Calculated properties

At the B2GP-PLYP-D3(BJ)//ωB97X-D3(BJ) level, the gas-phase dissociative ionization e⁻ + MoO2Cl(NEtMe) → MoO2(NEtMe)⁺ + Cl + 2 e⁻ (remark: not checked against measurements) shows a thermochemical threshold energy at 0 K of 12.08 eV. At the r2SCAN-D4//ωB97X-D3(BJ) level, the gas-phase dissociative electron attachment e⁻ + RuCp(allyl)(CO) → RuCp(allyl)⁻ + CO (remark: not checked against measurements) shows a thermochemical threshold energy at 0 K of 1.66 eV. According to r2SCAN-D4//ωB97X-D3(BJ), the gas-phase dissociative ionization e⁻ + LiCp → Li + Cp⁺ + 2 e⁻ (remark: not checked against measurements) has a thermochemical threshold energy at 0 K of 11.66 eV. At the r2SCAN-D4//ωB97X-D3(BJ) level, the gas-phase dissociative electron attachment e⁻ + TaCl4Br → TaCl3Br⁻ + Cl (remark: not checked against measurements; a ground state's spin is unsure) shows a thermochemical threshold energy at 0 K of 1.97 eV. At the r2SCAN-D4//ωB97X-D3(BJ) level, electron-impact cracking of ZrF₄(AsH₃) gas to ZrF₄⁺ + AsH₃ + 2e⁻ (remark: not checked against measurements) shows a thermochemical threshold energy at 0 K of 13.73 eV. According to CCSD(T)//ωB97X-D3(BJ), the gas-phase dissociative ionization e⁻ + Se(iPr)2 → Se(iPr)⁺ + iPr + 2 e⁻ (remark: not checked against measurements) has a thermochemical threshold energy at 0 K of 11.16 eV. At the r2SCAN-D4//ωB97X-D3(BJ) level, the dissociation of an isolated SiH₂(PH₃) molecule into SiH(PH₃) and H⁻ upon capture of a free electron (remark: not checked against measurements) shows a thermochemical threshold energy at 0 K of 2.37 eV. According to r2SCAN-D4//ωB97X-D3(BJ), the gas-phase ion-pair formation e⁻ + Ir(dmae)2 → Ir(dmae)⁻ + dmae⁺ (rearranged) + e⁻ (dmae: 2-dimethylaminoethoxo) (remark: not checked against measurements; a ground state's spin is unsure) has a thermochemical threshold energy at 0 K of 10.06 eV.